Simulation summary

clean (001) surface of monoclinic ZrO$_2$, ordered monolayer of the thiol C10H5F17S (R-SH → RS* + H*, R = 1H,1H,2H,2H-perfluorodecyl, H* on a surface anion) by r²SCAN+rVV10 on rev-vdW-DF2 geometries (remark: this kind of calculation missed its lab check; at one density or more, includes a rearrangement of the surface) → packing density with the lowest energy per molecule (out of 1.86, 2.48 and 3.73) 1.86 molecules/nm²
pristine (0001) facet of Co, ordered monolayer of the phosphonic acid C18H39O3P (R-PO(OH)2 → RPO3* + H2, R = octadecyl) by optB88-vdW on rev-vdW-DF2 geometries (remark: this kind of calculation missed its lab check) → packing density with the lowest energy per molecule (out of 3.17, 3.81 and 4.76) 4.76 molecules/nm²
adsorbate-free AlN(10$\bar{1}$0), ordered monolayer of the phosphonic acid C6H6F9O3P (R-PO(OH)2 → RPO3H* + H*, R = 1H,1H,2H,2H-perfluorohexyl, H* on a surface anion) by BEEF-vdW on rev-vdW-DF2 geometries (remark: this kind of calculation missed its lab check; at one density or more, protons moved, so the layer isn't quite the equation's product) → packing density with the lowest energy per molecule (out of 2.16, 2.59 and 3.24) 3.24 molecules/nm²
adsorbate-free NiAl(110), ordered monolayer of the phosphonic acid C18H39O3P (R-PO(OH)2 → RPO3H* + ½ H2, R = octadecyl) by r²SCAN+rVV10 on rev-vdW-DF2 geometries (remark: this kind of calculation missed its lab check) → packing density with the lowest energy per molecule (out of 3.46 and 4.33) 4.33 molecules/nm²
adsorbate-free TiN(100), ordered monolayer of the alcohol C12H26O (R-OH → RO* + ½ H2, R = dodecyl) by rev-vdW-DF2 (remark: this kind of calculation missed its lab check) → packing density with the lowest energy per molecule (out of 3.2, 3.74 and 4.48) 3.74 molecules/nm²
clean anatase TiO$_2$(101) surface, ordered monolayer of the thiol C11H25NS (R-SH → RS* + H*, R = 11-aminoundecyl, H* on a surface anion) by optB88-vdW on rev-vdW-DF2 geometries (remark: this kind of calculation missed its lab check; at one density or more, protons moved, so the layer isn't quite the equation's product) → packing density with the lowest energy per molecule (out of 2.58, 3.45 and 5.17) 2.58 molecules/nm²
uncovered (110) surface of SnO$_2$ with the rutile structure, ordered monolayer of the phosphonic acid C12H11O3P (R-PO(OH)2 → RPO3H* + H*, R = biphenyl-4-yl, H* on a surface anion) by rev-vdW-DF2 (remark: this kind of calculation missed its lab check; sensitive to the slab's thickness; at one density or more, not every molecule is bonded to the surface; at one density or more, protons moved, so the layer isn't quite the equation's product; at one density or more, a proton has passed between the heads, so the equation gives their average form) → packing density with the lowest energy per molecule (out of 2.33, 3.11 and 4.66) 2.33 molecules/nm²